Simulation summary

## diamond cubic Si [Fd-3m], interstitial Mg, in its lowest form at each charge
HSE06 results
formation energy change ΔE_form at the VBM for defect charge +2 and a -1.5% hydrostatic change in cell volume: 129 meV
formation energy change ΔE_form at the VBM for defect charge +2 and a +1.5% hydrostatic change in cell volume: -124 meV
change in defect formation energy at -2% biaxial strain in the (001) plane for charge state +2, with the Fermi level at the VBM: 413 meV
change in defect formation energy at +2% biaxial strain in the (001) plane for charge state +2, with the Fermi level at the VBM: 132 meV
ΔE^f (q = +2, EF = Ev, σ ∥ [110], ε = -1%): 198 meV
ΔE^f (q = +2, EF = Ev, σ ∥ [110], ε = +1%): 30 meV

## CH3C(O)CHC(CH2)O(ads) on NiSi2(111) with Si termination
optB88-vdW//rev-vdW-DF2 results
remark: the same calculation in rev-vdW-DF2 missed its lab check
formation energy E_f with respect to gaseous CH4, H2O and H2: 4.03 eV

## AlNi [Pm-3m], V_Al at the (110) APB, 1/2[1-11] translation, with the structure then moved off ideal parallel to the fault plane
r²SCAN results
remark: not checked against measurements
segregation energy at the site closest to the fault plane (negative = bound): -0.250 eV

## CH2CH* dissociation to C2H2* and H* on NiSi(010) with mixed Ni/Si termination (indexed with b < a < c)
rev-vdW-DF2 results
remark: not checked against measurements
reaction energy with each species adsorbed separately: -0.05 eV

## a-In-Ga-O (cation ratio In:Ga = 1:1), O atom (bonded to 3 In and 1 Ga; 3.20 Å from the defect) at an O vacancy (charge 0; the missing O was bonded to 1 In and 2 Ga; nearest metals Ga at 1.5 Å, Ga at 1.6 Å, In at 2.3 Å, In at 3.5 Å and Ga at 3.6 Å)
LAK on r2SCAN geometries results
remark: such values missed their lab check; a learned potential made the glass; includes a lasting rearrangement of the glass; the sign means little, as η is near 1
C_Q(¹⁷O): 2.24 MHz

## a-SiO2 (4.1 Si-CH3/nm²), reaction RuO4 → RuO4* (with its Ru=O added across a bond of the surface's Si, which opens), A = 1.45 nm² per cell
r2SCAN+rVV10 results
remark: one patch of a glass that a learned potential made; the slab may have a lower form
transition-state Bader charge of the reacting Si atom: 3.23 e
transition-state Bader charge of the reacting Ru atom: 2.45 e

## ordered Hf0.5Zr0.5O2 [Pc], complex of interstitial O and interstitial O, polar orthorhombic phase, Hf and Zr in alternate (001) planes, charge +1, spin 1/2, about C1 symmetry, nucleus: O with 1 O at 1.32 Å, 1 Zr at 2.18 Å and 1 Hf at 2.19 Å, part of the defect and with the most spin
r2SCAN on HSE06 geometries results
remark: this charge is never the stable one; the sign means little, as η is near 1
oxygen-17 quadrupole coupling constant (QCC): 12.0 MHz

## reaction Ti(N(CH3)2)2(C2H5)Cl* + H* → Ti(N(CH3)2)2Cl* + C2H6* on Al-terminated γ-TiAl(110)
harmonic transition-state theory on optB88-vdW//rev-vdW-DF2 results
remark: the same calculation in rev-vdW-DF2 missed its lab check on barriers
log₁₀(k1/s⁻¹), forward step, per site with θ = 1 for each adsorbed reactant, T = 200 °C: 2.0
log₁₀(k1/s⁻¹), forward step, per site with θ = 1 for each adsorbed reactant, T = 300 °C: 4.1
log₁₀(k1/s⁻¹), forward step, per site with θ = 1 for each adsorbed reactant, T = 400 °C: 5.6
base-10 logarithm of the per-site reverse rate constant in s⁻¹ at 300 °C and unit coverages: -1.6

## ZrN [Fm-3m], slip by 1/2[1-10] on (111)
PBEsol on r2SCAN geometries results
remark: not checked against measurements
γus (normal and lateral relaxation): 1609 mJ/m²

## gaseous Mo(O)H2⁻, doublet, anion of: dihydridooxomolybdenum
r2SCAN-D4//ωB97X-D3(BJ) results
remark: a ground state's spin is unsure
quartet–doublet electronic energy gap (EQ − ED): -0.15 eV

## a-Al2O3 (7.2 OH/nm²), reaction nPrCOOH → C4H7O2* + H* (nPrCOOH = butanoic acid), at a gas pressure of 10 Pa, in a 1.11 nm² simulation cell
transition-state theory on rev-vdW-DF2//r2SCAN+rVV10 results
remark: this method missed its lab check on sticking probabilities; one patch of a glass that a learned potential made; other bonds change too; the product can fall back, so it assumes a further step that takes 1 s; the slab has a lower form
lg(r_net / s⁻¹) per site, competing pathways excluded, T = 150 °C: 0.6
lg(r_net / s⁻¹) per site, competing pathways excluded, T = 250 °C: -1.0
lg(r_net / s⁻¹) per site, competing pathways excluded, T = 350 °C: -3.2
lg(r_net / s⁻¹) per site, competing pathways excluded, T = 450 °C: -4.8

## polar orthorhombic (Pca21) ZrO2 with N on 1.56% of the anion sites and F on 1.56% of the anion sites, at zero stress, Zr32O62NF supercell without domain walls, tensor axes: 1 long axis, 3 along P (P = 0 in fluorite)
LDA results
remark: not checked against measurements
elastic stiffness coefficient c44 (Voigt notation): 85 GPa
elastic stiffness coefficient c55 (Voigt notation): 92 GPa
elastic stiffness coefficient c66 (Voigt notation): 128 GPa

## CH3CHCH2(a) → CH3CHCH(a) + H(a) on the Si-terminated (112) face of the tetragonal polymorph of MoSi2
rev-vdW-DF2 results
remark: not checked against measurements
reaction energy with each species adsorbed separately: 0.07 eV

## hydroxylated monoclinic HfO2(-111), with 2.3 terminal OH and 2.3 bridging OH per nm², C atom (in C6H18HfN3; bonded to 3 H and N; one of 6 alike) of reacted Hf(NMe2)4 (split into C6H18HfN3 (on Hf and O) and C2H7N (with H from the slab, with no bond to the surface)), coverage 0.76 per nm²
HSE06 ΔSCF on r2SCAN+rVV10 geometries results
remark: not checked against measurements; other products may be lower
C 1s XPS chemical shift vs. C bonded to 3 H and one N in gaseous tetrakis(dimethylamido)hafnium: -0.21 eV

## bare amorphous InGaZnO4, surface O atom (bonded to Ga and Zn, and to Al of the adsorbate; 1.1 Å below the adsorbate-free surface's top heavy atom) beside reacted AlEt3 (split into C4H10Al (on O) and C2H5 (on Ga)), coverage 0.86 per nm²
r2SCAN+rVV10 results
remark: one small patch, and a learned potential made the glass; other products may be lower
r(O-Ga): 1.79 Å
r(O-Zn): 2.17 Å
substrate–adsorbate bond distance d(O–Al): 1.76 Å

## Hacac adsorbed on Co/Si-terminated CoSi(100), Hacac: acetylacetone (enol)
rev-vdW-DF2 results
remark: this method missed its lab check on binding energies
Gibbs free energy change on adsorption (harmonic) at 200 °C and 10 Pa: -0.15 eV
Gibbs free energy change on adsorption (harmonic) at 300 °C and 10 Pa: 0.16 eV
Gibbs free energy change on adsorption (harmonic) at 400 °C and 10 Pa: 0.46 eV

## molybdenum in place of an tungsten atom in amorphous W64B20N16, averaged over sites
PBEsol on r2SCAN geometries results
remark: not checked against measurements; a learned potential made the glass
E_sub (vs. bulk Mo and bulk W): -0.22 eV

## chain-C6 adsorbed on Si-terminated NbSi2(10-12), chain-C6: a chain of bare carbon atoms
optB88-vdW//rev-vdW-DF2 results
remark: the same calculation in rev-vdW-DF2 missed its lab check
E_form using CH4 gas and H2 gas as references: 8.75 eV

## BN [F-43m], vacancy of B next to a vacancy of N, charge +2, spin 1, about C3v symmetry, nucleus: B with 4 N at 1.53 to 1.58 Å, 1.53 Å from the atom with the most spin, mean of 3 alike
r2SCAN on HSE06 geometries results
net spin within the atom's Voronoi cell: -0.009 electrons

## GaN, complex of a Ga vacancy defect and a substitutional Si impurity at the Ga site, charge 0, spin 1, about C1 symmetry, nucleus: Ga with 4 N at 1.93 to 1.95 Å, 3.89 Å from the atom with the most spin
r2SCAN on HSE06 geometries results
remark: the ground state is unsure
⁶⁹Ga quadrupolar coupling constant CQ: 8.89 MHz
net spin within the atom's Voronoi cell: -0.003 electrons

## Si-N bond breaking in silicon nitride (modeled by the cluster Si(NH2)2(OH)-NHSiH3) by H2O with assistance from F⁻ in aqueous solution, 3 extra explicit H2O, [etchant] = 1 M, associative pathway
PBE0-D3(BJ)/SMD//B3LYP-D4 results
remark: this method missed its lab check
free energy of the pre-reaction complex with respect to the isolated reactants at 25 °C: 10.0 kJ/mol
ΔG‡(TS1) vs. separated reactants (Si–O formation, 25 °C): 76.3 kJ/mol
Gibbs free energy at 25 °C of adduct intermediate Int1 referenced to the infinitely separated reactants: 59.1 kJ/mol
Gibbs energy ΔG at 25 °C of transition state 2 (2 hydrogen transfers) referenced to infinitely separated reactants: 56.4 kJ/mol
ΔG of the second intermediate vs. separated reactants (adduct, 25 °C): 2.1 kJ/mol
relative Gibbs energy of intermediate 3 (adduct, 25 °C, separated reactants = 0): 50.7 kJ/mol

## a-Ga-Zn-O (cation ratio Ga:Zn = 1:5), Zn atom (neighbours O at 1.93, 1.98 and 2.00 Å; H at 1.68 Å; nearest metal Ga at 2.95 Å; 1.68 Å from the defect) at an O vacancy holding one H (charge 0; as H on metal; the missing O was bonded to 1 Ga and 3 Zn; nearest metals Ga at 1.6 Å, Zn at 2.0 Å, Zn at 2.1 Å, Zn at 2.8 Å and Ga at 3.2 Å)
HSE06 on r2SCAN geometries results
remark: a learned potential made the glass; this form is never the stable one in HSE06
s-like net spin within the atom's PAW radius: 0.019 electrons
spin-up minus spin-down p occupancy of the atom's PAW sphere: 0.027 electrons
l = 2 spin population in the atom's PAW augmentation sphere: 0.010 electrons

## MoF6(ads) → MoF5(ads) + F(ads) on the Mo(110) surface
harmonic transition-state theory on rev-vdW-DF2 results
remark: this method missed its lab check on barriers; the saddle is mainly another motion than the bond's breaking
base-10 logarithm of the per-site reverse rate constant in s⁻¹ at 300 °C and unit coverages: -8.2
log₁₀ of the surface reaction probability per collision from the gas phase at 300 °C: 0.0

## B3-type AlN with cation-site occupancies of 25% Ca and 25% Zr, fully relaxed, single Al24Ca12Zr12N48 SQS
r2SCAN+rVV10 results
unit-cell volume per cation site: 26.43 Å^3